compound; space group; system; functional; remark; result
TaN; No. 189; boron in an interstitial position (B_i), B replaces N and the displaced N goes off-lattice (lowest-energy site), 1 N neighbours, vs. α-rhombohedral B; DFT-r2SCAN; not checked against measurements; solution energy (without zero-point energy) 3.38 eV
HfZrO4; No. 7; complex of yttrium at the zirconium position and fluorine at the oxygen position (Y_Zr–F_O), polar orthorhombic phase, Hf and Zr in alternate (001) planes, charge -1, spin 1/2, on the O site with 1 Hf and 2 Zr at a mean 2.11 Å, about C1 symmetry, nucleus: Zr with 7 O at 2.07 to 2.22 Å, 3.33 Å from the atom with the most spin; DFT-HSE06; "not checked against measurements; this charge is never the stable one; the sign means little, as η is near 1"; "quadrupole coupling eQVzz/h of ⁹¹Zr 11.3 MHz; field-gradient asymmetry η 0.93"
clean (110) surface of AlAs; -; "reaction GeH4(g) → GeH3* + H* (dissociative adsorption; GeH3 goes to the Al atom and H to the As atom) at two bonded surface atoms (bare Al and bare As), lateral cell size 1.36 nm²"; transition-state theory on rev-vdW-DF2//r2SCAN+rVV10; r2SCAN+rVV10 missed its lab check on barriers; "log10 of the rate of crossing the barrier in s⁻¹ (from the gas at 1 Torr, per free site, 400 °C) -1.3; log10 of the rate of crossing the barrier in s⁻¹ (from the gas at 1 Torr, per free site, 550 °C) -0.3; log10 of the rate of crossing the barrier in s⁻¹ (from the gas at 1 Torr, per free site, 700 °C) 0.3; log10 of the rate constant of crossing the barrier in s⁻¹ (from the adsorbed state, 400 °C) 5.4; log10 of the rate constant of crossing the barrier in s⁻¹ (from the adsorbed state, 550 °C) 6.7; log10 of the rate constant of crossing the barrier in s⁻¹ (from the adsorbed state, 700 °C) 7.6"
AlCl3* → AlCl2* + Cl* on I-precovered, Al-terminated Al3Ti(110) (6.4 I/nm²); -; lateral cell area: 1.4 nm²; RPBE//rev-vdW-DF2; "the layer has a lower arrangement that the search missed; the saddle has no imaginary mode on a rigid slab; getting through the layer probably has a higher barrier; the saddle is mainly another motion than the bond's breaking"; energy of the transition state relative to the gas-phase reactant 2.42 eV
Zn-Si co-doped h-BN-like Al0.67Sc0.33N (8.33% Zn, 8.33% Si of cation sites), constrained to be planar; -; fully relaxed, single Al24Sc16Si4Zn4N48 SQS; DFT-PBEsol; not checked against measurements; "lattice constant a 3.433 Å; lattice constant c 4.287 Å"
intact N2 molecule in the interstitial space of amorphous In–Ga–Zn oxide (In/Ga/Zn = 10/1/1); -; mean over sites next to voids; HISS + transition-state theory with r2SCAN prefactors; "a learned potential made the glass; not checked against measurements; a lower hop is often missed; one hop doesn't show how mobile it is"; "log10 of the lowest-barrier hop's rate per second (charge 0, N2 moves to another place, at 100 °C) -4.9; log10 of the lowest-barrier hop's rate per second (charge 0, N2 moves to another place, at 250 °C) 0.1; log10 of the lowest-barrier hop's rate per second (charge 0, N2 moves to another place, at 400 °C) 2.9"
bilayer of WSiGeN4 (N-Ge-N-W-N-Si-N from the bottom) on WSi2N4 with its upper layer shifted 5/12 of the cell's long diagonal from AbBcBbA AbBcBbA stacking; -; sites lettered from the bottom, anions in capitals, strained to a common lattice, AbBcBbA BcCaCcB is at 1/3; r2SCAN+rVV10; not checked against measurements; "energy relative to AbBcBbA BcCaCcB stacking 8.51 meV per unit cell; interlayer spacing between the facing atomic planes 2.952 Å; electrostatic potential step (vacuum above minus below) 639.6 mV"
the aqueous conversion of [WOF(OH)3]⁻ (trigonal bipyramidal, doublet) to [WOF(OH)3(H2O)]⁻ (octahedral, doublet); -; balanced by liquid water; ωB97M-V/SMD//B3LYP-D4 with 12 explicit outer waters and a learned potential's vibrations; "not checked against measurements; unsure by about 10 kJ/mol"; standard Gibbs energy change at 25 °C 13.0 kJ/mol
amorphous InGaZnO4 slab bearing 6.9 OH per square nanometer of surface; -; gain peak (mostly the antisymmetric C-H stretch of CH3 bonded to Al) in the infrared difference spectrum (after less before, reacting groups only, field normal to the surface, 20 cm-1 line width) of the step O-H* + AlMe3 → O-AlMe2* + CH4, A_cell = 1.2 nm²; r2SCAN+rVV10; "such values missed their lab check in r2SCAN+rVV10; one small patch, and a learned potential made the glass; the product may have lower forms"; harmonic wavenumber 3058 cm-1
vitreous GeO2; -; reaction Ge-O + HBr → Ge-Br + H-O of one molecule with one Ge-O bond, one site chosen for a low-lying TS, d(Ge–O) = 1.75 Å, ∠Ge–O–Ge = 127°, 4 O on the attacked Ge, 2 Ge on the leaving O; r2SCAN+rVV10; "a learned potential made the glass; the highest of 2 saddles"; calculated gap of the cell at Γ (at the transition state) 2.20 eV
gaseous InHBr; -; name: bromohydridoindium; binary-encounter-Bethe (BEB) theory on G0W0 levels//ωB97X-D3(BJ); not checked against measurements; "total electron-impact ionization cross section at 10 eV 0.230 Å²; total electron-impact ionization cross section at 12 eV 1.09 Å²; total electron-impact ionization cross section at 15 eV 2.77 Å²; total electron-impact ionization cross section at 20 eV 5.05 Å²; total electron-impact ionization cross section at 30 eV 7.60 Å²; total electron-impact ionization cross section at 50 eV 9.36 Å²"
amorphous oxide of Ga and Zn in the atomic ratio 1:2; -; O atom (neighbours Zn at 1.94 Å (which has 4 O), Ga at 1.95 Å (5 O), Zn at 2.00 Å (5 O), Zn at 2.06 Å (5 O)), undefected host, quenched structure no. 3, broadening width 1 eV, energies corrected to reproduce the experimental peak in ZnO; r2SCAN with half a core hole; "such values missed their lab check; a learned potential made the glass"; "onset of the O K-edge absorption (where the cross-section reaches 0.25 Mb) 532.42 eV; centroid of the O K-edge absorption (over 528 to 548 eV) 539.20 eV; peak energy of the O K-edge absorption (1st of 2 peaks) 535.1 eV; peak energy of the O K-edge absorption (2nd of 2 peaks) 540.8 eV"
reaction Rh(acac)(cod)* + O* → Rh(acac)* + cyclo[CH(O)CH2CH2CHCHCH2CH2CH]* on Rh(100); -; acac: acetylacetonate, cod: 1,5-cyclooctadiene; harmonic transition-state theory on optB88-vdW//rev-vdW-DF2; "the same calculation in rev-vdW-DF2 missed its lab check on barriers; close to its periodic image, so may depend on the cell's size; only an estimate, as no saddle converged"; "log10 of the forward rate constant in s⁻¹ (200 °C, per site at unit coverages) -9.7; log10 of the forward rate constant in s⁻¹ (300 °C, per site at unit coverages) -5.7; log10 of the forward rate constant in s⁻¹ (400 °C, per site at unit coverages) -3.0; log10 of the backward rate constant in s⁻¹ (300 °C, per site at unit coverages) -1.3"
(10-10)-oriented LaCl3 surface; -; reaction La(CH3COO)* + Cl* + CH3COOH(g) → La(CH3COO)2* + HCl(g) at a top La atom (originally bonded to 8 Cl), A = 1.96 nm² per surface cell; ωB97M-V//r2SCAN+rVV10; not checked against measurements; reaction energy of the ligand's uptake -0.21 eV
TaI5* → TaI4* + I* on H-precovered, Al-terminated Al3Ta(110) (17.2 H/nm²); -; lateral cell area: 1.4 nm²; RPBE//rev-vdW-DF2; "the surface itself rearranges; the search may have missed a lower arrangement of the layer; may include a further rebuilding of the surface; any barrier to entering the layer is left out"; energy of the transition state relative to the gas-phase reactant -0.17 eV
Zn_6 on clean MgO(100); -; unreacted with the surface; r2SCAN+rVV10; "this method missed its lab check; a larger cell may hold a lower, longer shape; the flat form isn't level"; energy of the heaped or upright form less the flat-lying form 0.03 eV
amorphous oxide of In and Ga in the atomic ratio 1:5; -; "Ga atom (bonded to 4 O; 3.39 Å from the defect) at an O vacancy (charge 0; the missing O was bonded to 3 Ga; nearest metals Ga at 1.4 Å, Ga at 1.8 Å, Ga at 2.2 Å, Ga at 3.4 Å and Ga at 3.4 Å)"; LAK on r2SCAN geometries; "such values missed their lab check; a learned potential made the glass"; quadrupole coupling C_Q of ⁷¹Ga 17.4 MHz
Ti2CN; No. 141; vacancy-mediated gallium diffusion, atomically ordered alloy, impurity substituting for titanium and paired with a vacant titanium site; DFT-r2SCAN; -; "Bader charge of Ga (in the lowest state) 1.54 e; magnetic moment of Ga (in the lowest state) 0 μB; relaxation volume (in the lowest state) -0.7 Å³; shortest Ga-C distance (in the lowest state) 2.06 Å; shortest Ga-N distance (in the lowest state) 2.19 Å"
gaseous Pd(hfac); -; name: (hexafluoroacetylacetonato)palladium; G0W0@ωB97X-D3(BJ)//ωB97X-D3(BJ); not checked against measurements; "binding energy of occupied level 19 (counted from the highest, with levels of like energy grouped) 16.0 eV; binding energy of occupied level 20 (counted from the highest, with levels of like energy grouped) 16.3 eV; binding energy of occupied level 21 (counted from the highest, with levels of like energy grouped) 16.9 eV; binding energy of occupied level 22 (counted from the highest, with levels of like energy grouped) 17.0 eV; binding energy of occupied level 23 (counted from the highest, with levels of like energy grouped) 17.2 eV; binding energy of occupied level 24 (counted from the highest, with levels of like energy grouped) 18.2 eV"
the reaction N2O* → NO* + N* on Mo(110) precovered with 10.7 O per nm²; -; 1.12 nm² cell; harmonic transition-state theory on RPBE//rev-vdW-DF2; "the layer rearranges into a higher form than its reference, and a lower one may exist; the layer has a lower arrangement that the search missed; the barrier may be far too high, as the path may not begin at the reactant's lowest pose; the barrier may be far too high, as the top wasn't joined to the reactant; no saddle, as the path falls straight to the products"; log10 of the backward rate constant in s⁻¹ (300 °C, per site at unit coverages) -9.3
Mo(PF3)3_ads → Mo(PF3)2_ads + PF3_ads on Mo2N(001) (β phase, Mo/N surface termination); -; -; optB88-vdW//rev-vdW-DF2; "the same calculation in rev-vdW-DF2 missed its lab check; an earlier saddle may be higher; further bonds break past the saddle"; activation barrier from the adsorbed reactant 0.36 eV
gaseous TiCl3(NCO); -; name: trichloro(isocyanato)titanium; binary-encounter-Bethe (BEB) theory on G0W0 levels//ωB97X-D3(BJ); not checked against measurements; "total electron-impact ionization cross section at 12 eV 0.0659 Å²; total electron-impact ionization cross section at 15 eV 1.88 Å²; total electron-impact ionization cross section at 20 eV 5.92 Å²; total electron-impact ionization cross section at 30 eV 11.6 Å²; total electron-impact ionization cross section at 50 eV 16.3 Å²; total electron-impact ionization cross section at 70 eV 17.5 Å²"
aqueous-phase reaction of OH⁻ with SiF3-SiH2OH (Si cluster model) that breaks the Si-Si bond; -; 3 extra explicit H2O, [etchant] = 1 M, associative pathway; DLPNO-CCSD(T)/CBS//B3LYP-D4 plus ωB97M-V/SMD solvation; "this method missed its lab check; the change with temperature is unreliable"; log10 of the Eyring rate per bond in s⁻¹ (80 °C, 1 mol/L of etchant) -3.5
In-Ga-Zn oxide (amorphous, 1:3:6 metal atomic ratio); -; "O atom (bonded to 1 Ga and 3 Zn; 2.93 Å from the defect) at interstitial H (charge -1; as H on metal; nearest metals Zn at 1.7 Å, Zn at 1.8 Å, Zn at 1.9 Å, Zn at 2.4 Å and Ga at 3.1 Å)"; HSE06 on r2SCAN geometries; "such values missed their lab check; a learned potential made the glass; usually not the lowest form at this charge; includes a lasting rearrangement of the glass"; quadrupole coupling C_Q of ¹⁷O 2.33 MHz
w-InN; -; calcium at the indium position (Ca_In); DFT-HSE06; "an unsure finite-size correction; this method missed its lab check"; "transition level above valence band (0/-1) 0.09 eV; transition level below conduction band (0/-1) 0.59 eV"
amorphous oxide of In and Ga in the atomic ratio 2:1; -; "H atom (of a hydroxyl; nearest O at 0.974 and 1.72 Å; its O has In at 2.09 Å (which has 4 O), In at 2.35 Å (7 O), In at 2.53 Å (6 O)) at interstitial H (charge -1; as a hydroxyl; nearest metals Ga at 2.3 Å, In at 2.4 Å, In at 2.5 Å, In at 2.7 Å and In at 2.8 Å)"; LAK on r2SCAN geometries; "such values missed their lab check, which had only other elements; a learned potential made the glass; it may ionize in a larger cell; metals trap two of the electrons, and in HSE06 such forms are almost never as stable as charge +1"; "quadrupole coupling C_Q of ²H 0.254 MHz; field-gradient asymmetry η 0.06"
θ-Al2O3; No. 12; complex of the aluminum vacancy and nitrogen at the oxygen position (V_Al–N_O), charge -2, spin 1, on the Al site with 4 O at a mean 1.77 Å and the O site with 3 Al at a mean 1.83 Å, about Cs symmetry, nucleus: O with 3 Al at 1.76 to 1.85 Å, 2.7 Å from the atom with the most spin, mean of 2 alike; DFT-HSE06; -; "isotropic ¹⁷O hyperfine coupling a -5.30 MHz; axial ¹⁷O hyperfine coupling b (A∥ = a + 2b) -2.15 MHz; quadrupole coupling eQVzz/h of ¹⁷O 4.07 MHz; field-gradient asymmetry η 0.17; net spin on the atom (in its Voronoi cell) 0.021 electrons; net s spin on the atom (in its PAW sphere) 0.001 electrons"
V2AlC; P63/mmc; Mg migration by the vacancy mechanism, on Al's site, paired with a vacancy of Al; optB86b-vdW on r2SCAN geometries; the same calculation in r2SCAN missed its lab check; activation energy of diffusion at a fixed vacancy concentration 0.86 eV
C_i near the SiO2/4H-SiC(11-20) interface; -; 4H-SiC side of interface 2, 6.3 Å deep, C_1Si_2 in the +2 state, C_1Si_3 in the -2 state; DFT-r2SCAN; "one site in one model; shallow levels aren't counted"; "stable charge with the Fermi level at the VBM of 4H-SiC 2 e; stable charge with the Fermi level at the CBM of 4H-SiC -2 e"
clean (10-10) facet of AlN; -; ordered monolayer of the sulfonic acid C8H18O3S (R-SO3H → RSO3* + H*, R = octyl, H* on a surface anion), coverage 2.59 molecules nm⁻², 2 per surface cell; rev-vdW-DF2; this kind of calculation missed its lab check; monolayer thickness (from the uncoated surface's top atom to the molecules', not counting H) 7.6 Å
hydroxylated bixbyite In2O3(111), with 3.4 bridging OH per nm²; -; reaction O-H* + SiH3(NiPr2) → O-SiH3* + HNiPr2 (first ligand exchange), 1.78 nm² cell; RPBE//r2SCAN+rVV10; not checked against measurements; "adsorption energy before reaction (negative if bound) 0.71 eV; reaction energy (from the separated reactants to the separated products) 0.14 eV; reaction energy (from the separated reactants to the separated products, at the best site found) -0.66 eV; reaction energy (from the separated reactants to the adsorbed products, before desorption) 0.21 eV; desorption energy of the gaseous product -0.07 eV"
H interstitial in amorphous In-Mg-O (In:Mg = 5:1); -; averaged across sites; DFT-r2SCAN; "a learned potential made the glass; not checked against measurements; the RPA puts such levels lower in energy"; transition level below conduction band (+1/-1, counting only the hydride at -1) -1.39 eV